Simulation summary

Q: What does optB88-vdW//r2SCAN+rVV10 give for the reaction HfCl4 → HfCl3* + Cl* at a full inhibitor layer of hexafluoroacetylacetone (enol) (bound by Hhfac → C5HO2F6* + ½ H2; 2.5 per nm²) on bare Ru(0001) (1.57 nm² cell) (remark: not checked against measurements; the inhibitors move aside, over an unknown barrier)?
A: The reaction energy (from the separated reactants to the adsorbed products) is -0.49 eV.